DFT results

vapor-phase ligand metathesis of TaBr5 with SiH2Cl2 giving TaBr4Cl and SiH2BrCl | CCSD(T)//ωB97X-D3(BJ) (remark: not checked against measurements) | reaction enthalpy at 298 K: 4.1 kJ/mol
the gas-phase reaction Sb(NEtMe)3 → Sb(NHMe)(NEtMe)2 + C2H4 | PBE0-D3(BJ) (remark: not checked against measurements) | reaction enthalpy at 298 K: 93.5 kJ/mol | reaction entropy at 298 K and 1 bar: 171 J/(mol K)